DFT results

With DFT (r2SCAN), we obtain for Sc4NiAg3 [P4/mmm, tetragonal] a mass that the first step takes up as H2 of 0.36 %.
Calculations on Zr4IrGa [P4/mcc, tetragonal] with DFT (r2SCAN) yield a mass that the first step takes up as H2 of 0.16 %.
With BEEF-vdW, we obtain for Zr4Ir [I4/m, tetragonal] (species: H2, start: crystal) a mass that the first step takes up as H2 of 0.36 %.
With DFT (r2SCAN), we obtain for Zr7Ir3 [P63mc, hexagonal] a mass that the first step takes up as H2 of 0.08 %.